Calculated properties

Calculations on monoclinic CdHgZn2TeSe3 in Cm with r2SCAN+D4 (remark: doubtful: it includes the strain energy of another functional's geometry) yield an excess enthalpy over a mechanical mixture of Cm CdHgZn2Te4 and Cm CdHgZn2Se4 of 1.451 meV per atom.